SevenNet-0 (machine-learned potential) run on Hf2Ti2TaN5 [R3m] finished: formation energy per atom = -1.6 eV/atom
r²SCAN run on Mo2RuN3 [P-6m2] finished: formation energy per atom = -0.1 eV/atom
PW91 run on MgHgSnGeO6 [R3] (remark: doubtful: it includes the strain energy of another functional's geometry) finished: formation energy per atom = -1.6 eV/atom
PBE+U run on BeGd2Ge3 [Fmmm] finished: formation energy per atom = -0.6 eV/atom
PBEsol run on HgCd2S2Se [P3m1] finished: formation energy per atom = -0.5 eV/atom
r²SCAN run on YPbPS [P4/mmm] finished: formation energy per atom = -1.2 eV/atom
LDA run on Y2InN3 [C2/c] (remark: doubtful: it includes the strain energy of another functional's geometry) finished: formation energy per atom = -1.6 eV/atom
r²SCAN run on PtPdGeSi [P21] (remark: doubtful: it includes the strain energy of another functional's geometry) finished: formation energy per atom = -0.4 eV/atom